Computed values

crystal; system; functional; remark; log10 γ (reaction probability per gas-phase collision with the surface, no blocking by the layer, 300 °C)
reaction MoH2(EtCp)2* → MoH2(EtCp)* + (EtCp)* on Mo(110) precovered with 1.7 (EtCp) per nm²; 1.75 nm² cell; harmonic transition-state theory on optB88-vdW//rev-vdW-DF2; "the same calculation in rev-vdW-DF2 missed its lab check on clean surfaces' barriers; only an estimate, as no saddle converged; may be too fast, as any rise to the separated fragments isn't counted"; 0.0
the reaction Ir(MeCp)(cod)* → Ir(cyclo[C(CH2)CHCHCHCH])(cod)* + H* on Ir(111) precovered with 3.7 NH per nm²; 1.61 nm² cell, cod: 1,5-cyclooctadiene; harmonic transition-state theory on r2SCAN+rVV10//rev-vdW-DF2; "the same calculation in rev-vdW-DF2 missed its lab check on clean surfaces' barriers; the layer has a lower arrangement that the search missed; the search may have missed a lower arrangement of the layer; any barrier to entering the layer is left out; may be too fast, as any rise to the separated fragments isn't counted"; -3.0
the reaction CH3OH* → CH2OH* + H* on Ru(10-15) precovered with 1.8 (EtCp) per nm²; 1.69 nm² cell; harmonic transition-state theory on RPBE//rev-vdW-DF2; any barrier to entering the layer is left out; -9.5